Computed values

Compound  Symmetry  System  Theory  Remark  Result
trigonal HfNbS₄  P-3m1  +1.6% uniaxial strain along [1-100]  r2SCAN+rVV10  -  volume 21.1 Å³/atom
tetragonal BaSr₃Pd  I4mm  -  PET-MAD-S 1.6 (machine-learned potential)  -  volume 47.1 Å³/atom
tetragonal Ba₂Mg₄Au₂ZnCd  P4mm  -  AM05  doubtful  density of states within about 0.4 eV of the Fermi level 0.582 states/eV per atom
tetragonal CuZnO₂  I4₁/amd  -  r2SCAN  -  volume 9.6 Å³/atom
KYHfTiO6  F-43m  on the lattice of KLaHfTiO6  PBEsol  -  theoretical band gap 2.21 eV
La2CoAlO6  R-3  -  MACE-MPA-0 (machine-learned potential)  -  bulk modulus 139 GPa
orthorhombic vanadium(IV) oxide (VO₂)  Cmcm  +2.25% biaxial strain in the (001) plane  mBEEF  -  magnetic moment 0.33 μB/atom
SnZnSSe  P63mc  on the lattice of HgZnSSe  HSE06  -  theoretical smallest direct gap 1.595 eV